First-principles data

Formula; System; Method; Remark; Result
amorphous Ga-Zn oxide (Ga:Zn = 1:1); "O atom (neighbours Ga at 1.86 Å (which has 4 O), Ga at 1.88 Å (3 O), Zn at 1.96 Å (4 O); 3.07 Å from the defect) at an O vacancy (charge +1; the missing O was bonded to 2 Ga and 1 Zn; nearest metals Ga at 1.8 Å, Zn at 2.5 Å, Ga at 2.7 Å, Zn at 3.6 Å and Ga at 3.7 Å)"; DFT-r2SCAN; "a learned potential made the glass; this form is never the stable one in HSE06"; "s contribution to the local spin moment in the PAW sphere 0.008 electrons; p contribution to the atom's net spin in its projector augmented-wave (PAW) sphere 0.054 electrons"
InGaZnO4 (amorphous, low density, 4.75 g/cm³); "O atom (neighbours Ga at 1.88 Å (which has 4 O), Ga at 1.90 Å (4 O), In at 2.07 Å (4 O); 2.77 Å from the defect) at an O vacancy (charge +1; the missing O was bonded to 3 In; nearest metals In at 2.0 Å, In at 2.2 Å, In at 2.3 Å, Ga at 3.3 Å and Ga at 3.7 Å)"; HSE06 on r²SCAN geometries; "a learned potential made the glass; this form is never the stable one in HSE06"; "s contribution to the local spin moment in the PAW sphere 0.012 electrons; p contribution to the atom's net spin in its projector augmented-wave (PAW) sphere 0.051 electrons"
gallium zinc oxide (amorphous, 5 Ga per 1 Zn); "O atom (neighbours Ga at 1.89 Å (which has 5 O), Ga at 1.91 Å (3 O), Ga at 2.02 Å (5 O), Zn at 2.39 Å (5 O); 2.32 Å from the defect) at an O vacancy (charge +1; the missing O was bonded to 3 Ga; nearest metals Ga at 1.6 Å, Ga at 2.7 Å, Ga at 2.8 Å, Ga at 3.1 Å and Ga at 3.4 Å)"; DFT-r2SCAN; "a learned potential made the glass; this form is never the stable one in HSE06"; "s contribution to the local spin moment in the PAW sphere 0.007 electrons; p contribution to the atom's net spin in its projector augmented-wave (PAW) sphere 0.049 electrons"
amorphous Ga2O3 (a-Ga2O3); "H atom (no metal; nearest O at 2.28 and 2.31 Å) with the most spin in its sphere at interstitial H (charge 0; as unbonded H; nearest metals Ga at 2.4 Å, Ga at 2.4 Å, Ga at 2.5 Å, Ga at 2.7 Å and Ga at 3.0 Å)"; LAK on r²SCAN geometries; "a learned potential made the glass; this form is never the stable one in HSE06"; s contribution to the local spin moment in the PAW sphere 0.347 electrons